Calculated properties

Compound  Theory  Remark  Result
reaction NiCp(NO)* + H* → Ni(NO)* + CpH* on Si-terminated NiSi2(111)  rev-vdW-DF2  a much lower path may exist  r(Ni···C) of the scissile bond in the transition structure 2.31 Å; TS C···H distance (bond formation) 1.60 Å; ν_imag of the transition state (magnitude, slab frozen) 404 1/cm; net charge on the adsorbate at the saddle point (Bader partitioning) -1.04 e; ZPE difference between transition state and initial state -0.12 eV
Ni(CO)3* dissociation into Ni(CO)2* and CO* on the Al/Ni-terminated NiAl(110) surface  rev-vdW-DF2  -  r(Ni···C) of the scissile bond in the transition structure 2.75 Å; ν_imag of the transition state (magnitude, slab frozen) 86 1/cm; net charge on the adsorbate at the saddle point (Bader partitioning) -0.97 e; ZPE difference between transition state and initial state -0.02 eV
the reaction Ni(cyclo[CCHCHCHCH])* → Ni* + cyclo[CCHCHCHCH]* on Ni-terminated δ-Ni2Si(100) (axes b < a < c)  rev-vdW-DF2  the saddle has no imaginary mode on a rigid slab  r(Ni···C) of the scissile bond in the transition structure 3.31 Å; net charge on the adsorbate at the saddle point (Bader partitioning) -0.62 e; ZPE difference between transition state and initial state 0.02 eV
the reaction Ni(CH2CHCH2)* → Ni* + CH2CHCH2* on Ni/Si-terminated NiSi(111)  rev-vdW-DF2  the saddle has no imaginary mode on a rigid slab  r(Ni···C) of the scissile bond in the transition structure 3.09 Å; net charge on the adsorbate at the saddle point (Bader partitioning) -1.11 e; ZPE difference between transition state and initial state 0.00 eV